DFT results

adsorbate-free Ru(0001), band of the antisymmetric W-F stretch of F bonded to Ru and W (one mode per cell) at the reacting site before the step WF4* → WF3* + F* (earlier: WF6 dissociates at its bond to F, then the fragment gives F to the face), supercell cross-section 1.0 nm² by rev-vdW-DF2 (remark: such values missed their lab check in r2SCAN+rVV10) => ω<sub>harm</sub> 495 cm⁻¹
diamond-cubic germanium [Fd-3m], complex formed by substitutional Bi and substitutional C, at the measured lattice, charge -1, C3v symmetry, local vibrational mode: the 2nd highest of 2 by RPBE (remark: the structure may be metastable in r2SCAN; may depend on the cell's size and k-points) => harmonic vibrational wavenumber 323 cm⁻¹
(101)-oriented alpha-cristobalite SiO<sub>2</sub> with 4.9 Q3 Si-OH surface sites per nm², band of the O-H stretch of OH bonded to Hf (the highest in wavenumber of 3 such; one mode per cell) at the reacting site before the step Hf-O-H* + Zr(NMe2)4 → Hf-O-Zr(NMe2)3* + HNMe2 (earlier: HfCl4 binds at O-H and loses Cl as HCl, then H2O replaces the grafted group's Cl with OH, releasing HCl (three times)), supercell cross-section 1.6 nm² by rev-vdW-DF2 (remark: such values missed their lab check in r2SCAN+rVV10) => ω<sub>harm</sub> 3804 cm⁻¹
adsorbate-free Rh(111), band of the skeletal bend at B bonded to two F and two Rh (mixed with the antisymmetric Rh-B stretch of B bonded to two F and two Rh; the lower in wavenumber of 2 such; one mode per cell) at the reacting site before the step F* + BF2* → BF3 (earlier: BF3 dissociates at its bond to F), supercell cross-section 1.0 nm² by DFT (PBEsol) (remark: such values missed their lab check in r2SCAN+rVV10) => ω<sub>harm</sub> 328 cm⁻¹